At the GGA-PBEsol level, a two-dimensional (2D) nanosheet of VCrCl6 (uniaxial strain of -1% in the sheet plane, transverse to the shortest primitive vector) (remark: doubtful: the cells may differ in a second way, such as a distortion that only some of them made, so their differences needn't come from the stated change) shows a total energy per atom referenced to zero strain of -0.334 meV per atom and a σ2D (uniaxial, tensile positive) of -0.195 N/m.
According to MACE-MPA-0 (machine-learned potential), ordered Si0.25Ge0.75 in P3m1 (-0.75% equibiaxial strain in (0001)) has a total energy per atom referenced to zero strain of 1.397 meV per atom and a half-trace of the in-plane stress tensor (compression negative) of -1.337 GPa.